InAlPAs in R3m, +2% biaxial strain in the (10-10) plane, other dimensions held
functional: PET-MAD-S 1.6 (machine-learned potential)
strain energy Es: 9.217 meV per atom
mean in-plane stress (negative in compression): 2.934 GPa